{"formula": "InGaZnO4 (amorphous, low density, 5.53 g/cm³)", "case": "O atom (bonded to 1 In, 1 Ga and 1 Zn; to 1 In and 2 Ga without the defect; 2.25 Å from the defect) at an O vacancy (charge +2; the missing O was bonded to 1 Ga and 2 Zn; nearest metals Zn at 2.3 Å, Ga at 2.3 Å, Ga at 3.0 Å, Zn at 3.2 Å and Ga at 3.8 Å)", "xc": "HSE06 on r²SCAN geometries", "remark": "such values missed their lab check; a learned potential made the glass; includes a lasting rearrangement of the glass", "¹⁷O C_Q [MHz]": 5.59}